Calculations on the reaction Mo(CO)6 → Mo(CO)5* + CO* at a full inhibitor layer of benzotriazole (bound by benzotriazole → C6H4N3* + ½ H2; 5.0 per nm²) on bare TiN(100) (1.78 nm² cell, gas at 10 Pa) with transition-state theory on optB88-vdW//r2SCAN+rVV10 (remark: not checked against measurements; from a constrained structure, not a true saddle; the final products' energy is unknown; with estimated vibrations) yield a log10 of the net rate per site in s⁻¹, ignoring competing reactions (150 °C) of -88.7, a log10 of the net rate per site in s⁻¹, ignoring competing reactions (250 °C) of -72.1 and a log10 of the net rate per site in s⁻¹, ignoring competing reactions (350 °C) of -60.8.
Calculations on the reaction Ta(NtBu)(NMe2)3 → C10H26N4Ta* + H* (by C-H scission; Ta(NtBu)(NMe2)3 = (tert-butylimido)tris(dimethylamido)tantalum) at a full inhibitor layer of aniline (bound by aniline → C6H6N* + ½ H2; 2.7 per nm²) on clean W(110) (simulation cell cross-section 1.48 nm²) with r2SCAN+rVV10 (remark: not checked against measurements; an unconfirmed saddle; the inhibitors move aside, over an unknown barrier) yield a transition-state energy (relative to the separated reactants) of 0.24 eV, an activation barrier (from the adsorbed state) of 1.26 eV and a shift of the transition-state energy by the inhibitor (inhibited less uninhibited surface, each at its best site) of 4.27 eV.
With rev-vdW-DF2//r2SCAN+rVV10, we obtain for the reaction O-H* + HfCl4 → O-HfCl3* + HCl at a full inhibitor layer of butyltrihydroxysilane (bound by Si(nBu)(OH)3 + OH* → SiC4H11O3* + H2O; 4.2 per nm²) on amorphous HfO₂ with 6.7 OH per 100 Å² of surface (simulation cell cross-section 1.19 nm²) (remark: not checked against measurements; one patch of a glass that a learned potential made; other bonds change too; the reference layer relaxed to a lower form) a reaction energy (from the separated reactants to the separated products) of 0.45 eV.
Calculations on the reaction O-H* + HfCl4 → O-HfCl3* + HCl at a full inhibitor layer of (dimethylamino)trimethylsilane (bound by SiMe3(NMe2) → SiC3H9* + C2H6N*; 0.7 per nm²) on SiO₂ (amorphous, dried, strained exposed Si, 1.4 free OH/nm²) (A = 1.45 nm², P = 10 Pa) with transition-state theory on HSE06-D3(BJ)//r2SCAN+rVV10 (remark: not checked against measurements; one patch of a glass that a learned potential made; the slab has a lower form; with estimated vibrations) yield a Arrhenius activation energy of the reaction from the adsorbed state (250 °C) of 0.60 eV, a log10 of the rate constant of the reaction from the adsorbed state in s⁻¹ (250 °C) of 8.0, a log10 of the reverse rate constant in s⁻¹ (250 °C) of 9.5 and a log10 of the reaction probability per collision (250 °C) of -0.6.